r2SCAN+rVV10 gives the reaction SiHSiH3(g) + H* → SiH2(SiH3)* (insertion in a surface bond) at a surface Si atom on (110) face of silicon capped with hydrogen atoms (A = 1.25 nm² per surface cell) a r(Si-Si), bond formed, in the product geometry of 2.37 Å and a d(Si-H) of the new bond, product of 1.48 Å.